Computed values

1. GaAs (#216), Fe substituting for Ga at the Ga core of a 30° Shockley partial, Burgers vector 1/6⟨112⟩, line along ⟨110⟩, glide plane (111), core structure: glide set, with its core atoms paired along the line, one defect per 16.0 Å of line: r²SCAN (remark: this method missed its lab check in Si; includes the potential of a charged line, which depends on the cell) defect–dislocation interaction energy at E_F = E_g/2 above the VBM, attraction counted as positive, charge +1 at the core and -1 in bulk 0.09 eV, binding energy to the dislocation in charge state -1 (positive = attractive) 0.13 eV
2. Si (#227), undissociated screw dislocation with interstitial O at its core,, Burgers vector 1/2⟨110⟩, line along ⟨110⟩, core structure: glide set, reconstructed with a double period, one defect per 15.4 Å of line: r²SCAN (remark: this method missed its lab check; the clean core has a lower form, which was corrected for) binding energy to the dislocation in charge state 0 (positive = attractive) 1.35 eV
3. SiC (P63mc), As on Si's site at the C core of the basal 90° Shockley partial, 4H polytype, Burgers vector 1/3⟨1-100⟩, line along ⟨11-20⟩, glide plane (0001), core structure: glide set, with the double-period reconstruction, one defect per 12.3 Å of line: HSE06 on r2SCAN geometries (remark: the same calculation in r2SCAN missed its lab check in Si) binding energy to the dislocation in charge state +1 (positive = attractive) 0.28 eV